Computed values

## TiCo2NiSi5 (space group P3m1, No. 156), Ti-site Mn (Mn(Ti)), sublattice concentration 1/4
DFT-HSE06 results
electronic DOS in a window of about ±0.4 eV centered on the Fermi energy: 0.275 states/eV per atom
near-EF spin polarization: 2.40 %
total magnetic moment per cell: 2.207 μB
max. atomic spin moment ms: 3.539 μB

## Zr4AuSnC2 (space group P-6m2, No. 187), neutral Zr vacancy defect (v(Zr)) (site 2 of 2), calculated in a cell of 32 atoms
DFT-r2SCAN results
electronic DOS in a window of about ±0.4 eV centered on the Fermi energy: 0.470 states/eV per atom

## G-phase Ti6Co7Al16, Ti-site Mo (Mo(Ti)), sublattice concentration 1/6
DFT-r2SCAN results
electronic DOS in a window of about ±0.4 eV centered on the Fermi energy: 0.589 states/eV per atom

## Pd2Ni, (001)-oriented film, film thickness ~12 Å, {110}-oriented with respect to the parent cubic axes, Cu in place of the outermost Pd
DFT-HSE06 results
magnetic moment: 0.43 μ_B/atom

## BeCdPb2As4 (space group I-42m, No. 121)
MACE-MPA-0 (machine-learned potential) results
single-crystal elastic constant C44: 22.41 GPa
Γ-point frequency of the computational cell's topmost phonon branch: 479.1 cm-1
Voigt-Reuss-Hill Poisson ratio ν_VRH: 0.361
longitudinal sound speed in the polycrystalline material: 3.446 km s⁻¹
polycrystalline shear wave velocity: 1.607 km s⁻¹
ΘD (elastic): 179.9 K

## half-Heusler TiPtGe, Ti-site Rh (Rh(Ti)), sublattice concentration 1/8
DFT-HSE06 results
remark: doubtful: it includes the strain energy of another functional's geometry
energy of substitution: 3.93 eV

## ScInN2 (space group P-4m2, No. 115), N-site O (O(N)), sublattice concentration 1/16
DFT-HSE06 results
calculated largest eigenvalue gap in the neighborhood of the Fermi level: 2.052 eV
calculated electronic gap between occupied and empty levels: 0.000 eV

## TiV6Mo5 (space group Cmmm), (010) surface, 12.9 Å film
vdW-DF3-opt2 results
remark: doubtful: it includes the strain energy of another functional's geometry
E_surf: 2.89 J/m2